Calculations on Cr$_{i}$ in beta-gallium(III) oxide (with the pure elements as reservoirs) with r2SCAN with HSE06 band edges (remark: a lower state may be missing; an unsure finite-size correction; not checked against measurements) yield a defect formation energy at mid-gap of -0.71 eV and a favored charge state for the Fermi level at the gap center of 3 e. Calculations on Na on Zr's site in HfZrO4 (Cmmm) (with the pure elements as reservoirs) with r2SCAN with HSE06 band edges (remark: not checked against measurements) yield a defect formation energy at mid-gap of 7.16 eV and a favored charge state for the Fermi level at the gap center of -3 e. Calculations on Si$_{i}$ in alpha-quartz germania (with the pure elements as reservoirs) with rev-vdW-DF2 with HSE06 band edges (remark: a lower state may be missing; the guest may have taken a host atom's site; not checked against measurements) yield a defect formation energy at mid-gap of -2.25 eV and a favored charge state for the Fermi level at the gap center of 2 e. With rev-vdW-DF2 with HSE06 band edges, we obtain for O$_{N}$ in monoclinic ordered Sc$_{0.125}$Al$_{0.875}$N (Cm) (an ordered alloy, on the 2a site with 3 Al + 1 Sc neighbours at a mean 1.92 Å, with the pure elements as reservoirs) (remark: not checked against measurements) a defect formation energy at mid-gap of -2.72 eV and a favored charge state for the Fermi level at the gap center of 1 e. With HSE06, we obtain for P$_{Dy}$ in cubic dysprosia (on the 8a site with 6 O neighbours at a mean 2.28 Å, with the pure elements as reservoirs) (remark: the guest's 4f shell is frozen; not checked against measurements) a defect formation energy at mid-gap of 5.36 eV, a favored charge state for the Fermi level at the gap center of 2 e, a formation energy at the VBM for charge state +2 of -0.12 eV and a formation energy at the VBM for charge state 0 of 6.56 eV. With r2SCAN+rVV10 with HSE06 band edges, we obtain for Na$_{Sb}$ in antimonselite (antimony triselenide) (on the 4c site with 6 Se neighbours at a mean 2.95 Å, with the pure elements as reservoirs) (remark: not checked against measurements) a defect formation energy at mid-gap of -1.41 eV and a favored charge state for the Fermi level at the gap center of -2 e. With r2SCAN with HSE06 band edges, we obtain for C$_{Si}$ in alpha-silicon nitride (P31c) (on the 6c site with 4 N neighbours at a mean 1.74 Å, with the pure elements as reservoirs) (remark: not checked against measurements) a defect formation energy at mid-gap of 5.86 eV and a favored charge state for the Fermi level at the gap center of 0.00 e. Calculations on Sr$_{Si}$ in 4H-silicon carbide (on the 2a site with 4 C neighbours at a mean 1.88 Å, with the pure elements as reservoirs) with r2SCAN with HSE06 band edges (remark: not converged with the cell's size; not checked against measurements) yield a defect formation energy at mid-gap of 7.29 eV and a favored charge state for the Fermi level at the gap center of -1 e. With HSE06, we obtain for C on P's site in In4AsP3 (P-43m) (an ordered alloy, with the pure elements as reservoirs) (remark: not checked against measurements) a defect formation energy at mid-gap of 3.38 eV, a favored charge state for the Fermi level at the gap center of -1 e and a formation energy at the VBM for charge state -1 of 3.96 eV. Calculations on Na$_{i}$ in monoclinic arsenic selenide (P2$_{1}$/c) (with the pure elements as reservoirs) with HSE06 (remark: a lower state may be missing; not checked against measurements) yield a defect formation energy at mid-gap of -1.24 eV, a favored charge state for the Fermi level at the gap center of 1 e and a formation energy at the VBM for charge state +1 of -2.27 eV. Calculations on Cl$_{O}$ in alpha-tellurium dioxide (with the pure elements as reservoirs) with HSE06 (remark: not checked against measurements) yield a defect formation energy at mid-gap of 1.87 eV, a favored charge state for the Fermi level at the gap center of 1 e, a formation energy at the VBM for charge state +1 of -0.23 eV and a formation energy at the VBM for charge state -1 of 5.71 eV. Calculations on Rh$_{B}$ in h-boron nitride (with the pure elements as reservoirs) with r2SCAN+rVV10 with HSE06 band edges (remark: not converged with the cell's size; not checked against measurements) yield a defect formation energy at mid-gap of 7.52 eV and a favored charge state for the Fermi level at the gap center of 0.00 e.